First-principles data

DFT-r2SCAN gives Sr3Pt4Ga4 (I-43m, No. 217) a computed Eg of 0.0 eV.
DFT-r2SCAN gives CaPd6In6 (Immm, No. 71) a reflectance at 450 nm of 52 %, a reflectance at 550 nm of 64 %, a reflectance at 633 nm of 65 % and a reflectance at 650 nm of 64 %.
r2SCAN+rVV10 predicts that C10H8N2O2 (C2/c, No. 15) has a hole effective mass along [101] of 3.5 m_e and a hole mass along the b-axis of 16 m_e.
r2SCAN+U gives ZnNi2WO6 (R3) an ab-plane hole mass of 2.6 m_e.
r2SCAN shifted to the HSE06 gap gives Ca2TeF2 (I4/mmm) a computed energy difference ΔE (absorption onset minus band gap) of 1.09 eV, a direct absorption onset at α = 10 μm⁻¹ of 3.64 eV, a direct-transition absorption coefficient α(589 nm) of 0.00 per μm and a η_max of an ideal 0.5 μm thick solar cell (direct transitions only) of 1.2 %.
DFT-r2SCAN gives HfNbC2 (P4/mmm, No. 123) a free-carrier plasma frequency of 6.17 eV, a Fermi velocity vF (rms) of 7.73 ×10⁵ m/s, an interconnect figure of merit ρλ of 10.2 ×10⁻¹⁶ Ω m², a lowest plasma frequency ωp of 5.91 eV, an ωp,max of 6.67 eV and a resistivity scaling figure of merit ρλ for the best axis of 8.95 ×10⁻¹⁶ Ω m².
r2SCAN+U predicts that SrGaUO5 (C2/c, No. 15) has a magnetization M of 0.0 μB/atom.
DFT-r2SCAN gives CuAgAu (P21/m) a per-atom electron population of the occupied Cu(3d) states of 9.8, a centroid of the occupied Cu 3d PDOS (EF = 0) of -2.52 eV, a per-atom electron population of the occupied Ag(4d) states of 9.9, a centroid of the occupied Ag 4d PDOS (EF = 0) of -4.78 eV, a per-atom electron population of the occupied Au(5d) states of 9.8 and a centroid of the occupied Au 5d PDOS (EF = 0) of -4.67 eV.
DFT-r2SCAN predicts that Cu7Ge3 (C2/m, No. 12) has a product of resistivity and electron mean free path along the least favourable axis of 10.8 ×10⁻¹⁶ Ω m².
DFT-r2SCAN gives Y2ScRuGa3Ge2 (Amm2, No. 38) an imaginary dielectric function ε2 (interband only) at 0.5 eV of 16, an imaginary dielectric function ε2 (interband only) at 0.75 eV of 17, an imaginary dielectric function ε2 (interband only) at 1 eV of 20, an imaginary dielectric function ε2 (interband only) at 1.25 eV of 19, an imaginary dielectric function ε2 (interband only) at 1.5 eV of 21 and an imaginary dielectric function ε2 (interband only) at 2 eV of 18.
DFT-r2SCAN gives Ca10(AsO4)6(CO3) (P1, No. 1) a minimum carbon–oxygen bond distance d_min of 1.27 angstrom, a minimum arsenic–oxygen bond distance d_min of 1.68 angstrom and a minimum calcium–oxygen bond distance d_min of 2.29 angstrom.
r2SCAN+rVV10 predicts that Rb2LiNp2S6 (C2/m, No. 12) has a conduction-band effective mass of 4.10 m_e.
DFT-r2SCAN predicts that Ti4AuSi4 (C2/m, No. 12) has an average Bader volume of Ti of 10.8 Å³, an average Bader volume of Au of 21.9 Å³ and an average Bader volume of Si of 17.9 Å³.
DFT-r2SCAN gives La2ScAlO (P4/mmm, No. 123) a mean ε2 over 800–2500 nm (interband only, no Drude term) of 32.
DFT-r2SCAN gives ZrNiAl (P-62m, No. 189) an imaginary dielectric function ε2 (interband only) at 3 eV of 18 and an imaginary dielectric function ε2 (interband only) at 5 eV of 7.8.
DFT-r2SCAN gives La2PdPtAu (P2_1/m, No. 11) a minimum palladium–platinum bond distance d_min of 2.75 angstrom, a minimum palladium–gold bond distance d_min of 2.86 angstrom, a minimum lanthanum–platinum bond distance d_min of 2.97 angstrom and a minimum lanthanum–palladium bond distance d_min of 3.01 angstrom.
DFT-r2SCAN predicts that Nb4Zn2C (Fd-3m) has a rigidity modulus of 90.0 GPa, a modulus of elasticity of 235 GPa, a Poisson's ratio of 0.30, a calculated density of 8.17 g/cm³, a bulk modulus B of 198 GPa and a universal elastic anisotropy (AU) of 0.16.
DFT-r2SCAN predicts that Ni3Zn5 (Cmmm, No. 65) has a minimum nickel–zinc bond distance d_min of 2.48 angstrom and a distance between nearest zinc atoms of 2.53 angstrom.
DFT-r2SCAN predicts that Hf3Ir2AuAl3 (P-62m, No. 189) has a Bader partial charge averaged over Hf sites of 1.71 e, a Bader partial charge averaged over Ir sites of -3.27 e, a Bader partial charge averaged over Au sites of -3.16 e and a Bader partial charge averaged over Al sites of 1.52 e.
DFT-r2SCAN predicts that CaTa6C3S6 (C2/m, No. 12) has an imaginary dielectric function ε2 (interband only) at 0.5 eV of 11, an imaginary dielectric function ε2 (interband only) at 0.75 eV of 13, an imaginary dielectric function ε2 (interband only) at 1 eV of 7.6, an imaginary dielectric function ε2 (interband only) at 1.25 eV of 3.0, an imaginary dielectric function ε2 (interband only) at 1.5 eV of 1.9 and an imaginary dielectric function ε2 (interband only) at 2 eV of 3.2.
DFT-r2SCAN gives RuCuZn6 (Cmmm) a real part of the dielectric constant at a wavelength of 633 nm of 0.98 and an absorptive part ε2 of the complex permittivity for 633 nm light of 17.
r2SCAN+rVV10 predicts that Y6BiSe5 (C2/m, No. 12) has a reflection dip wavelength λ_dip of 540 nm and a dip reflectivity R_dip of 17 %.
DFT-r2SCAN predicts that Ho10Mn13C18 (I-43m, No. 217) has a per-atom electron population of the occupied Ho(5d) states of 2.1, a per-atom electron population of the occupied Mn(3d) states of 5.7, a centroid of the occupied Mn 3d PDOS (EF = 0) of -2.89 eV, a per-atom electron population of the occupied C(2p) states of 3.3 and a centroid of the occupied C 2p PDOS (EF = 0) of -3.94 eV.
DFT-r2SCAN gives BaFeRhAs2 (I-4m2, No. 119) a Ba-5d N(EF) per eV per Ba atom of 0.40, a Fe-3d N(EF) per eV per Fe atom of 1.24, a Rh-4d N(EF) per eV per Rh atom of 0.95, an As-4s N(EF) per eV per As atom of 0.024 and an As-4p N(EF) per eV per As atom of 0.38.